Within r²SCAN+D4, monoclinic ILaO4 in No. 7 is found to have a density of 5.94 g/cm³ and a formation energy ΔEcp relative to the most competing phases of 41 meV atom⁻¹.
tetragonal BaHgSe4Ti in No. 82 was studied in r²SCAN, where its density equals 5.40 g/cm³, its formation energy ΔEcp relative to the most competing phases equals 75 meV atom⁻¹ and its cohesion energy equals 3.73 eV/atom.
Within r²SCAN, tetragonal HfO4Rb2Sr in No. 82 is found to have a density of 4.72 g/cm³ and a cohesion energy of 5.31 eV/atom.
In the lab, B2O3 (amorphous) shows a density of 1.83 g/cm³. In the lab, B2O3 (phase not stated) shows a cohesive energy of 3145.7 kJ/mol (298 K, standard enthalpy of atomisation). Within r²SCAN, cubic B2O3 in No. 220 is found to have a density of 3.14 g/cm³, a formation energy ΔEcp relative to the most competing phases of 105 meV atom⁻¹ and a cohesion energy of 6.62 eV/atom.